aminated (001) surface of monoclinic HfO$_{2}$ with 3.8 bridging NH$_{2}$ and 3.8 bridging OH groups per nm², F atom (bonded to Mo; accepting an H bond from N, accepting an H bond from O; one of 4 alike) of intact adsorbed MoF6, coverage 0.95 per nm²; r²SCAN ΔSCF on r²SCAN+rVV10 geometries (remark: not checked against measurements; the surface is metastable, as it has a lower form; at best metastable, as a reacted form is lower); core-level F 1s binding-energy shift (relative to F bonded to Mo in gaseous MoF6) -3.63 eV; initial-state part of the F 1s shift (relative to F bonded to Mo in gaseous MoF6) -2.25 eV; final-state (screening) part of the F 1s shift (relative to F bonded to Mo in gaseous MoF6) -1.38 eV